DD-PBE0 gives N on O's site in amorphous InGaZnO4 (at an O site originally bonded to Ga at 1.91 Å, In at 2.14 Å, In at 2.26 Å, In at 2.33 Å) (remark: a learned potential made the glass; not checked against measurements, and a related check on crystals missed; a single hole may be bound too weakly; one site in one model) an E_CBM - E(+/0) of 1.82 eV, an E_CBM - E(0/-) of 1.32 eV, an E(+/0) - E_VBM of 1.61 eV and an E(0/-) - E_VBM of 2.11 eV.